Simulation summary

Task: estimate the r²SCAN molecular dynamics result for the recoil ejection of SiH from the surface of hydrogen-terminated Si<sub>0.5</sub>Ge<sub>0.5</sub> (100) in the 2×1 reconstruction with singly capped dimer atoms (single trajectory, recoil energy 8.318 eV, whole SiH group kicked along the outward surface normal, 3 Si–Ge bonds to the surface, group's Si atom 1.47 Å below the topmost atom, 1.22 nm² cell, 0 K).
Answer: normal translational energy of SiH at t = 86.1 fs 0.97 eV, normal translational energy of SiH at t = 107.34 fs 0.56 eV and normal translational energy of SiH at t = 138.43 fs 0.34 eV

Q: What does r²SCAN molecular dynamics give for the recoil ejection of SiH from the surface of H-Si(110) with one Si-H bond on each topmost Si atom (single 10.53 eV recoil event, entire SiH fragment knocked perpendicularly away from the surface, initially held by 3 Si–Si bonds with its Si atom 1.22 Å lower than the highest atom, lateral cell area 1.25 nm², 0 K)?
A: The normal translational energy of SiH at t = 76.14 fs is 0.83 eV and the normal translational energy of SiH at t = 98.74 fs is 0.54 eV.